First-principles data

Within DD-RSH-CAM, Co on Ba's site in tetragonal BaTiO3 (P4mm) (remark: the perfect host is probably unstable at 0 K) is found to have a distance from the Co atom to its nearest neighbour, O (charge +3) of 1.84 Å, a displacement of the Co atom from the lattice site (charge +3) of 1.42 Å, a distance from the Co atom to its nearest neighbour, O (charge +1) of 1.89 Å, a displacement of the Co atom from the lattice site (charge +1) of 1.30 Å, a distance from the Co atom to its nearest neighbour, O (charge 0) of 2.04 Å and a displacement of the Co atom from the lattice site (charge 0) of 1.15 Å.